GaIn2O6Sc (R3, rhombohedral) / LDA (remark: doubtful: it includes the strain energy of another functional's geometry) / energy of mixing from ScIn3O6 and ScGa3O6 in the R3 structure: 16.27 meV/atom
Ga2InO6Sc (R3, rhombohedral) / PBEsol / energy of mixing from ScIn3O6 and ScGa3O6 in the R3 structure: 7.411 meV/atom